Simulation summary

Q: What does r2SCAN give for an O atom (bonded to 2 In and 1 Ga; 1.91 Å from the defect) at interstitial H (charge -1; as a hydroxyl; nearest metals Ga at 2.3 Å, Zn at 2.4 Å, In at 2.6 Å, Zn at 2.9 Å and In at 3.0 Å) in amorphous InGaZnO4 with a low mass density of 4.75 g cm⁻³ (remark: such values missed their lab check; a learned potential made the glass; metals trap two of the electrons, and in HSE06 such forms are almost never as stable as charge +1)?
A: The ¹⁷O quadrupolar coupling constant C_Q is 4.68 MHz and the asymmetry ηQ of the quadrupole coupling tensor is 0.67.